Computed values

According to r2SCAN, MgSr3Si8 (R32) has a magnetic moment of 0.00 μB/atom.
According to HSEsol, MgLi2GeTe4 (I-4) has a magnetic moment of 0.00 μB/atom.
According to HSE06, Cs2NaCrCl6 (Fm-3m) (remark: the magnetic order is undecided) has a magnetic moment of 0.00 μB/atom.
At the r2SCAN level, Ta3In2S6 (P-62m) shows a magnetic moment of 0.00 μB/atom.
According to r2SCAN+rVV10, Al4MnCdS8 (P-4) has a magnetic moment of 0.00 μB/atom.
According to r2SCAN, RhScO3 (Pnma) has a magnetic moment of 0.00 μB/atom.
At the r2SCAN level, Ga4Cu4La3 (Immm) shows a magnetic moment of 0.00 μB/atom.
At the r2SCAN level, ZnV3 (Cmmm) shows a magnetic moment of 0.00 μB/atom.
According to r2SCAN+rVV10, lead tetraborate (Pmn21) has a magnetic moment of 0.00 μB/atom.
According to r2SCAN, SnTiSc (I4/mmm) has a magnetic moment of 0.57 μB/atom.
At the r2SCAN level, Ti3AlNaO8 (Cm) shows a magnetic moment of 0.00 μB/atom.
At the r2SCAN level, Cu4TiSi3 (P4/mmm) shows a magnetic moment of 0.00 μB/atom.
According to r2SCANh, Ruddlesden-Popper barium orthostannate (I4/mmm) has a magnetic moment of 0.00 μB/atom.
At the HSEsol level, PbCa3Se4 (Pmmm) shows a magnetic moment of 0.00 μB/atom.
According to HSE06, Ba2SrTi2O7 (I4/mmm) has a magnetic moment of 0.00 μB/atom.
According to r2SCAN+rVV10, Sc4GeS2 (R-3m) has a magnetic moment of 0.21 μB/atom.
At the r2SCAN+rVV10 level, Zr4N (Cmce) shows a magnetic moment of 0.00 μB/atom.
At the r2SCAN+rVV10 level, Zn2MgS3 (Cmc21) shows a magnetic moment of 0.00 μB/atom.
At the r2SCAN level, Co15Ti2Y2 (R-3m) shows a magnetic moment of 1.12 μB/atom.
According to r2SCAN, Al3Y4Li (I4/mmm) has a magnetic moment of 0.00 μB/atom.
At the r2SCAN level, molybdenum dinitride (P-6m2) shows a magnetic moment of 0.00 μB/atom.
According to r2SCAN+rVV10, Mg3Ca4H14 (P-62m) has a magnetic moment of 0.00 μB/atom.
According to r2SCAN+rVV10, La3SCl3 (I4132) has a magnetic moment of 0.00 μB/atom.
According to r2SCAN, Ru4Ca3Sr3O14 (P1) (remark: the magnetic order is undecided) has a magnetic moment of 0.33 μB/atom.
According to r2SCAN, ScAgTe2 (P-421m) has a magnetic moment of 0.00 μB/atom.
According to HSE06, Ba2TiO4 (P21/c) has a magnetic moment of 0.00 μB/atom.
At the r2SCAN level, Sm2Ru (Pnma) (remark: 4f moments left out) shows a magnetic moment of 0.00 μB/atom.
According to r2SCAN, samarium pyrogermanate (C2/m) (remark: 4f moments left out) has a magnetic moment of 0.00 μB/atom.
According to r2SCAN, Sr2P2Se6 (P21/c) has a magnetic moment of 0.00 μB/atom.
At the r2SCAN+rVV10 level, vanadium(II) fluoride (P42/mnm) shows a magnetic moment of 0.00 μB/atom.
At the r2SCAN level, Li2Ni2Si (R-3m) shows a magnetic moment of 0.00 μB/atom.
At the r2SCAN level, Cd3Ba4Na (P4/mmm) shows a magnetic moment of 0.00 μB/atom.